Hf₂Si₂O₅N₂ in the amorphous state, reaction Si-N + H2O → Si-OH + H-N of one molecule with one Si-N bond, at one 1.69 Å bond picked for a low transition state, with the attacked Si bonded to 3 O and 1 N, and the leaving N to 1 Si and 3 Hf at angles of 95°, 97° and 138° to the bond, in the product; r2SCAN+rVV10 (remark: a learned potential made the glass; other bonds change too; the attacked bond doesn't fully break); Si(attacked)–N(leaving) distance: 1.76 angstrom; Si–O_mol distance at the attacked Si: 1.78 angstrom; interatomic distance between the reacting molecule's O and the migrating H: 2.42 angstrom; internuclear distance r from the migrating H to the leaving-group N: 1.04 angstrom
ion-pair production in the gas phase (e + SnHF₂ → SnHF⁺ + F⁻ + e); B2GP-PLYP-D3(BJ)//ωB97X-D3(BJ) (remark: not checked against measurements); 0 K thermochemical threshold energy: 9.43 eV
aqueous conversion of [Zn(NH2OH)(H2O)5]²⁺ (octahedral, singlet, ligand bound by 1 amine N, protonated at O on N) to [Zn(NH2OH)(H2O)4]²⁺ (trigonal bipyramidal, singlet, ligand bound by 1 amine N, protonated at O on N), balanced by liquid water; ligand, in any protonation state: hydroxylamine; PBE0-D3(BJ)/SMD//B3LYP-D4 with no outer waters (remark: not checked against measurements; a structure keeps a stray imaginary mode); change in standard Gibbs free energy at 25 °C: 4.9 kJ/mol
α-quartz SiO₂ in P3₂21, Al_Si-Va_O, lowest-energy configuration for each charge state; HSE06 (remark: its two charges lie on unlike sites or axes; not checked against measurements); transition level (+/−) above Ev: 3.93 eV
Ga-Zn-O in the amorphous phase (Ga:Zn at. ratio 1:1), Zn atom (neighbours O at 1.89, 1.97 and 2.02 Å; nearest metal Ga at 2.78 Å; 1.72 Å from the defect) at an O vacancy (charge +1; the missing O was bonded to 1 Ga and 2 Zn; nearest metals Zn at 1.7 Å, Ga at 1.9 Å, Zn at 2.1 Å, Ga at 3.1 Å and Ga at 3.4 Å); r2SCAN (remark: a learned potential made the glass; this form is never the stable one in HSE06); s-orbital spin population in the atom's PAW sphere: 0.033 electrons; α minus β p-electron population in the atom's PAW sphere: 0.051 electrons; net spin of d character in the atom's projector augmented-wave sphere: 0.018 electrons
InGaZnO₄ in the amorphous state, Ga atom (neighbours O at 1.89, 1.94, 1.97 and 1.99 Å; H at 1.64 Å; nearest metal In at 2.97 Å; 1.64 Å from the defect) at an O vacancy holding one H (charge 0; as H on metal; the missing O was bonded to 2 In, 1 Ga and 1 Zn; nearest metals Ga at 2.1 Å, In at 2.2 Å, Zn at 2.3 Å, In at 2.3 Å and Zn at 3.3 Å); HSE06 on r2SCAN geometries (remark: not checked against measurements; a learned potential made the glass; the structure isn't a minimum in HSE06; it may ionize in a larger cell; this method's Ga and In couplings were 30 to 70% too small in two measured radicals; the isotropic part lacks core polarization; this form is never the stable one in HSE06); A_iso(⁶⁹Ga): 182 MHz; smallest-magnitude ⁶⁹Ga A-tensor principal value: 173 MHz; intermediate-magnitude principal value of the ⁶⁹Ga hyperfine tensor: 174 MHz; principal ⁶⁹Ga HFCC (largest in magnitude): 200 MHz
Re2N in P63/mmc, r2SCAN structure; LAK + Boltzmann transport with a constant mean free path (remark: the same calculation in r2SCAN missed its lab check); 295 K ordinary Hall coeff. (low field, B along a, − for electrons, + for holes): -1.87 ×10⁻¹⁰ m³/C; 295 K low-field ordinary Hall coefficient (B along c, electrons negative, holes positive): -2.17 ×10⁻¹⁰ m³/C; orientation-averaged normal Hall coefficient at 295 K (low field, negative for n-type conduction): -1.97 ×10⁻¹⁰ m³/C
decomposition of SiCl₃* into SiCl₂* and Cl* over the Mo/Si-terminated (110) facet of MoSi₂ in its tetragonal phase; harmonic transition-state theory on rev-vdW-DF2 (remark: this method missed its lab check on barriers); log10 of the forward rate constant in s⁻¹ at 200 °C: 12.5; log10 of the forward rate constant in s⁻¹ at 300 °C: 12.6; log10 of the forward rate constant in s⁻¹ at 400 °C: 12.7; log10 of the site-normalized backward rate constant in s⁻¹ at unit coverages, 300 °C: 11.5
wurtzite CdS in P63mc, Fe on Cd's site; HSE06 (remark: this method missed its lab check); maximum stable charge state: 1 e; lowest value of q among the stable charge states: 0.00 e
cubic BAs in F-43m, P on B's site, neutral, 1e20 defects/cm³; HSE06 (partly with r2SCAN force constants) + T-matrix and Boltzmann transport (remark: the same calculation in r2SCAN missed its lab check; rough, as its electronic state depends on the k-points; the force constants are rough); relative lowering of the 300 K lattice thermal conductivity: 94 %; extra thermal resistivity at T = 300 K: 9.4 m K/kW
TlPd₅Se in P4/mmm, r2SCAN-optimized geometry; r2SCAN + spin-orbit coupling + Boltzmann transport with a constant relaxation time (remark: the same calculation in r2SCAN missed its lab check on Hall coefficients for a constant mean free path); 295 K ordinary Hall coeff. (low field, B along a, − for electrons, + for holes): -0.074 ×10⁻¹⁰ m³/C; 295 K low-field ordinary Hall coefficient (B along c, electrons negative, holes positive): -3.55 ×10⁻¹⁰ m³/C; orientation-averaged normal Hall coefficient at 295 K (low field, negative for n-type conduction): -1.23 ×10⁻¹⁰ m³/C
Ge-I, Ba_Ge; r2SCAN with HSE06 band edges (remark: a further charge may be stable; a charge may not be stable; this method missed its lab check); lowest value of q among the stable charge states: -2 e
HNMe2 adsorbed on fluorinated α-Al2O3(0001), with 15.3 bridging F per nm², intact molecule, surface coverage 0.73 nm^-2; r2SCAN+rVV10; shortest nonbonded H···F distance between adsorbate H and surface F: 2.39 angstrom
SrNi2P2 in I4/mmm, r2SCAN structure; r2SCAN + spin-orbit coupling + Boltzmann transport with a constant relaxation time (remark: the same calculation in r2SCAN missed its lab check on Hall coefficients for a constant mean free path; a component's sign depends on the scattering that is assumed; so anisotropic that a polycrystal's value can lie far from the mean); 295 K ordinary Hall coeff. (low field, B along a, − for electrons, + for holes): 0.644 ×10⁻¹⁰ m³/C; 295 K low-field ordinary Hall coefficient (B along c, electrons negative, holes positive): -0.465 ×10⁻¹⁰ m³/C; orientation-averaged normal Hall coefficient at 295 K (low field, negative for n-type conduction): 0.274 ×10⁻¹⁰ m³/C
solution-phase oxidation by HO₂⁻ of the Si–Si linkage in Si(SiH₃)₂(OH)–SiH₃ (a cluster mimicking silicon, with water as solvent), multistep oxidation in 1 M etchant with 3 extra explicit solvent waters; PBE0-D3(BJ)/SMD//B3LYP-D4 (remark: this method missed its lab check); Gibbs free energy barrier at 25 °C (largest rise from the reactants or any preceding minimum): 41.8 kJ/mol; log10 k (Eyring, per bond, k in s⁻¹, 25 °C, 1 M etchant): 5.5
gas-phase EI fragmentation pathway Bi(NH₂)₃ + e⁻ → [Bi(NH₂)₂]⁺ + NH₂ + 2e⁻; CCSD(T)//ωB97X-D3(BJ) (remark: not checked against measurements); 0 K thermochemical threshold energy: 9.06 eV
a shorted capacitor of wurtzite Al0.67Sc0.33N (0001) between Al-ended RhAl(001) electrodes, 8 cation planes thick, ordered alloy with zigzag chains of the rarer cation, CsCl-type RhAl strained to fit the film, abrupt single-domain model; LDA on r2SCAN+rVV10 geometries (remark: the same calculation in r2SCAN+rVV10 missed its lab check; the electrode is strained by up to 5.3%; a band edge may be pinned at the Fermi level; includes any change in the interface's bonding); ferroelectric modulation of the electron barrier height (polarisation away from minus towards the electrode): -0.99 eV
gas-phase dissociative ionization e⁻ + InH2(SiMe3) → InH2⁺ + SiMe3 + 2 e⁻; PBE0-D3(BJ)//ωB97X-D3(BJ) (remark: not checked against measurements); 0 K thermochemical threshold energy: 9.29 eV
first intermediate in the aqueous cleavage of the Si-N bond of Si(NH2)3-NHCH3 (a cluster model of SiCN) by F⁻, 3 further explicit waters, etchant at 1 mol/L, associative path; at this point: adduct; B3LYP-D4/C-PCM; internuclear distance of the scissile Si–N bond to the leaving group: 1.865 angstrom; length of the new Si-F bond: 1.798 angstrom; angle between the newly formed bond and the leaving-group bond: 176 °
adsorbate-free m-HfO₂(1̄11), etch step HCl(g) → Cl (on 1 Hf) + H (on 1 O) (HCl splitting its H-Cl bond, starting over Hf and O), periodic surface cell, 1.31 nm² in area; r2SCAN+rVV10 (remark: not checked against measurements; no saddle was found); activation barrier from the start of the path: 0.00 eV
gas-phase dissociation CoCp(N2)⁺ → CoCp + N2⁺; ωB97M-V//ωB97X-D3(BJ) (remark: not checked against measurements); energy of dissociation at 0 K: 10.06 eV
aqueous reaction H3PO4 + Sc(OH)2(OScF(OH)(H2O))(H2O) → ScF(OH)(OP(O)(OH)2)(H2O) + Sc(OH)3(H2O), purely implicit solvation in pure water, undissociated molecules at 1 M; ωB97M-V/C-PCM//B3LYP-D4 (remark: checked against only a few measurements); free energy of reaction ΔGr (T = 25 °C): 3.3 kJ/mol
bare Cu(111), reaction EtI → I* + C2H5* (EtI = iodoethane), 0.88 nm² cell; r2SCAN+rVV10; net Bader charge of the reacting Cu atom at the TS: -0.01 e; net Bader charge of the reacting C atom at the TS: -0.07 e; net Bader charge of the reacting I atom at the TS: -0.20 e
Ni₂CaSi in P6₃/mmc; HSE06 (remark: not checked against measurements); combined area of the spin-up and spin-down Fermi surfaces: 29.6 Å⁻²; mean Fermi velocity vF: 8.03 ×10⁵ m/s; N(EF): 0.411 states/(eV atom)
the aqueous reaction H3PO4 + Ge(OH)(GeH3)3 → H2O + P(O)(OH)2(OGe(GeH3)3), undissociated molecules at 1 mol/L in pure water, no explicit solvent; LC-ωPBE-D3(BJ)/SMD//B3LYP-D4 (remark: checked against only a few measurements); free energy of reaction ΔGr (T = 25 °C): -20.5 kJ/mol
elementary step MoO₂Cl₂* + Si* ⟶ MoO₂Cl* + SiCl* on Si-precovered Mo(110) at 10.7 Si per nm², slab area 1.12 × 10⁻¹⁴ cm² per cell; rev-vdW-DF2 (remark: this method missed its lab check on clean surfaces' barriers; the surface itself rearranges; the clean surface's value is doubtful); ΔETS relative to the clean surface (gas-phase reference for both): 2.69 eV
gaseous TaF(NH2)⁻, triplet, anion of: amidofluorotantalum; r2SCAN-D4//ωB97X-D3(BJ) (remark: the singlet is spin-contaminated, so the true gap is probably about twice this; a ground state's spin is unsure); relative electronic energy of the singlet (triplet = 0): -0.06 eV
gas-phase ion-pair formation e⁻ + MgEt2 → MgEt⁺ + C2H5⁻ + e⁻; r2SCAN-D4//ωB97X-D3(BJ) (remark: not checked against measurements); 0 K thermochemical threshold energy: 9.00 eV
Ti2AlN in P63/mmc, Co migration by the vacancy mechanism, on Al's site, paired with a vacancy of Al; PBEsol on r2SCAN geometries (remark: not checked against measurements; activation energies built on it missed their lab check); barrier to migration parallel to the (001) plane: 0.83 eV; peak energy of the highest impurity–vacancy exchange step, measured from the most strongly bound impurity–vacancy pair: 0.65 eV
amorphous 1:3:6 indium-gallium-zinc oxide, Zn atom (neighbours O at 1.87, 1.96, 2.01 and 2.08 Å; nearest metal Zn at 2.93 Å; 3.71 Å from the defect) at interstitial H (charge 0; as H on metal; nearest metals Zn at 1.7 Å, Zn at 1.7 Å, Zn at 2.8 Å, Zn at 3.0 Å and Zn at 3.1 Å); HSE06 on r2SCAN geometries (remark: a learned potential made the glass; the structure isn't a minimum in HSE06; the isotropic part lacks core polarization; this form is never the stable one in HSE06); ⁶⁷Zn isotropic hf coupling: -9.2 MHz; ⁶⁷Zn hyperfine coupling Axx (smallest-magnitude principal value): -8.5 MHz; zinc-67 principal hyperfine parameter A of intermediate magnitude: -9.1 MHz; ⁶⁷Zn HFC tensor principal value of greatest magnitude: -9.9 MHz
ZnF/Ir(111) adsorption system; rev-vdW-DF2; smallest bond length between Zn of the adsorbate and Ir of the surface: 2.62 angstrom; intra-adsorbate Zn–F bond length: 1.76 angstrom
interface model 2 of SiO₂ on Si(110), Si dangling bond (backed by three Si, a centre of the Pb family) near the interface, depth in Si = 2.2 Å, relative to interface 2; HISS (remark: one site in one model; shallow levels aren't counted); energetically favored charge state with EF at the VBM of silicon: 1 e; defect charge state with the Fermi level at the Si conduction band edge: -1 e